DFT results

Ti3Ru2Pb2 [I4/mmm], (001) surface by r2SCAN -> vacuum work function 4.5 eV
SmCoGe2 [Immm], (013) surface, no spin by r2SCAN -> vacuum work function 3.5 eV
CoCu4Ge(100) surface [P21/m, monoclinic] by r2SCAN -> vacuum work function 4.7 eV
Ti2TcAl(001) surface [Pmma, orthorhombic] by PBEsol -> vacuum work function 4.5 eV
CsNb3Ge5(0001) surface [P6/mmm, hexagonal] by r2SCAN+rVV10 -> vacuum work function 3.3 eV
NbSiAs(001) surface [P4/nmm, tetragonal] by PBEsol -> vacuum work function 5.0 eV
LuW2Mo [P4/nmm], (001) surface by r2SCAN -> vacuum work function 3.0 eV
SrZr3C2N2(01-15) surface [R-3m, rhombohedral] by r2SCAN -> vacuum work function 1.9 eV
Pt3Cu2Ga2(120) surface [Ibam, orthorhombic] by r2SCAN -> vacuum work function 4.8 eV
Ta3Re4Al(114) surface [I4/mmm, tetragonal] by PBEsol -> vacuum work function 4.9 eV
Zr2MoCN [P4/nmm], (001) surface by r2SCAN -> vacuum work function 3.5 eV
LiCu2Se2(101) surface [P-421m, tetragonal] by r2SCAN -> vacuum work function 5.0 eV
InSnO2(01-15) surface [R-3m, rhombohedral] by RPBE -> vacuum work function 4.0 eV
orthorhombic TiNiSi(210) surface, no spin by r2SCAN -> vacuum work function 4.6 eV
BaPtSi3 [I4mm], (100) surface by r2SCAN -> vacuum work function 3.5 eV
Ti2VBC2(111) surface [Cmcm, orthorhombic] by r2SCAN -> vacuum work function 4.3 eV
TaSiAs(101) surface [Pnma, orthorhombic] by r2SCAN -> vacuum work function 4.4 eV
Ca6RhCu3Zn2As6(30-34) surface [P-62m, hexagonal] by r2SCAN -> vacuum work function 3.6 eV
FeRh2Cu(311) surface [Fm-3m, cubic] by r2SCAN -> vacuum work function 4.5 eV
CoIrB4(110) surface [Pmm2, orthorhombic] by r2SCAN -> vacuum work function 4.9 eV
NbFeSn(100) surface [F-43m, cubic] by r2SCAN -> vacuum work function 3.7 eV
Ta3BC2(010) surface [Cmcm, orthorhombic] by r2SCAN -> vacuum work function 3.1 eV
Sc2B3C(20-21) surface [P6/mmm, hexagonal] by PBEsol -> vacuum work function 3.8 eV
Ta2WC3(01-18) surface [R-3m, rhombohedral] by r2SCAN -> vacuum work function 3.9 eV
Hf5MoN6 [C2/m], (131) surface by r2SCAN -> vacuum work function 2.3 eV
FeRuIrGe(001) surface [P21/m, monoclinic] by r2SCAN -> vacuum work function 4.5 eV
orthorhombic CaVO3(121) surface [Pnma, orthorhombic] by r2SCAN -> vacuum work function 4.2 eV
Li2PtSb(110) surface [F-43m, cubic] by r2SCAN+rVV10 -> vacuum work function 4.1 eV
TiPt2(015) surface [Immm, orthorhombic] by r2SCAN -> vacuum work function 4.8 eV
Al2Ti3O2N4(0001) surface [R-3m, rhombohedral] by r2SCAN -> vacuum work function 2.8 eV
Sc6C4O(11-1) surface [C2/m, monoclinic] by r2SCAN -> vacuum work function 3.1 eV
TiAuAl2(111) surface [P4/mmm, tetragonal] by r2SCAN -> vacuum work function 4.4 eV